monolayer SnS2 on Ga(010) by r²SCAN+rVV10 (remark: the sheet didn't stay whole) → work of separation without relaxation 7.498 J m⁻², equilibrium interlayer distance deq 1.457 Å, work function Φ of the contact 4.900 eV, vacuum level shift on adding the 2D layer 1.236 eV
KTaO3/K0.5Na0.5NbO3 on PrScO3(001) by a dielectric-dependent hybrid with spin–orbit coupling → ΔEv (KTaO3 relative to K0.5Na0.5NbO3) -0.228 eV, calculated Eg(KTaO3) 3.677 eV, calculated Eg(K0.5Na0.5NbO3) 2.875 eV